Calculated properties

With revTPSS, we obtain for Cr2C (dichromium carbide) (Fddd, #70) an electronic density of states near the Fermi level (within about 0.4 eV) of 0.779 states/eV per atom.
With PBEsol, we obtain for Ru-site Pt (site 4 of 4) in NbRu4Ta3 (P4/mmm, #123) (Pt doping level: 6.25%) an electronic density of states near the Fermi level (within about 0.4 eV) of 0.825 states/eV per atom.
Calculations on a neutral Ba interstitial in Ba8Bi5Se (I-4) (28-atom cell) with LDA yield an electronic density of states near the Fermi level (within about 0.4 eV) of 0.077 states/eV per atom.
Calculations on Si-site Pb in VSi2 (vanadium disilicide) (I4/mmm, #139) (substitution level 1/18) with r2SCAN yield an electronic density of states near the Fermi level (within about 0.4 eV) of 0.419 states/eV per atom.